monoclinic La6Te4SO in C2/m, at 8 GPa by PBEsol -> density of states within about 0.4 eV of the Fermi energy 0.521 states/eV per atom
Sc4ZnCd3Sn4 in Imm2 by rev-vdW-DF2 -> density of states within about 0.4 eV of the Fermi energy 0.474 states/eV per atom
monoclinic Y3LuGa2B2 in Cm by LAK -> density of states within about 0.4 eV of the Fermi energy 0.556 states/eV per atom
orthorhombic WIn2SbO8 in Cmmm by HSE06 -> density of states within about 0.4 eV of the Fermi energy 0.102 states/eV per atom
1T-NbTe2 in P-3m1 by vdW-DF-cx -> density of states within about 0.4 eV of the Fermi energy 0.620 states/eV per atom
orthorhombic Cr3Fe3Ir2N2 in Fmmm by r2SCAN+rVV10 (remark: doubtful: the run may have ended in a false, metastable or unconverged electronic or spin state) -> density of states within about 0.4 eV of the Fermi energy 0.824 states/eV per atom, spin polarization P close to the Fermi level 8.13 %, largest single-site spin moment (m_max) 2.988 μ_B
orthorhombic ZrNbB4 in Pmma, 2 + 2 superlattice by HSE06 -> density of states within about 0.4 eV of the Fermi energy 0.233 states/eV per atom
In2B6N5P3 in P3m1 by r2SCAN -> density of states within about 0.4 eV of the Fermi energy 0.054 states/eV per atom
triclinic Ba3SrN4Cl2 in P1 by PBEsol -> density of states within about 0.4 eV of the Fermi energy 0.387 states/eV per atom, Voigt–Reuss–Hill shear modulus 21.94 GPa, Young's modulus (Voigt–Reuss–Hill average) 56.48 GPa, maximum phonon frequency at Γ (simulation cell) 1311 cm^-1, enthalpy of mixing ΔH_mix from the C2/c end members Sr2N2Cl and Ba2N2Cl 6.270 meV/atom, Poisson's ratio (Voigt–Reuss–Hill average) 0.287
cubic CoMn in Pm-3m by r2SCAN+rVV10 -> density of states within about 0.4 eV of the Fermi energy 0.725 states/eV per atom, spin polarization P close to the Fermi level 75.02 %, largest single-site spin moment (m_max) 3.059 μ_B
SrCdCu4O6 in Pmm2, +1.2% biaxial strain in the (001) plane by r2SCAN -> density of states within about 0.4 eV of the Fermi energy 0.296 states/eV per atom, E_strain 2.703 meV/atom, ⟨σ_∥⟩ (tension positive) 2.879 GPa
TaB2 in P63/mmc by r2SCAN -> density of states within about 0.4 eV of the Fermi energy 0.099 states/eV per atom
IrAsO4 in I41md by BLYP+U -> density of states within about 0.4 eV of the Fermi energy 0.359 states/eV per atom, spin polarization P close to the Fermi level -10.17 %, largest single-site spin moment (m_max) 0.163 μ_B
monoclinic Ca4Zn2NiRu3 in Cm by LDA -> density of states within about 0.4 eV of the Fermi energy 0.648 states/eV per atom
tetragonal CGe2Pb4Si in I-42m by r2SCAN -> density of states within about 0.4 eV of the Fermi energy 0.155 states/eV per atom, maximum phonon frequency at Γ (simulation cell) 446.4 cm^-1, enthalpy of mixing ΔH_mix from the I-42m end members CGe2Si5 and CGe2Pb5 158.4 meV/atom
CaPdRuSi2 in F222 by SCAN -> density of states within about 0.4 eV of the Fermi energy 0.353 states/eV per atom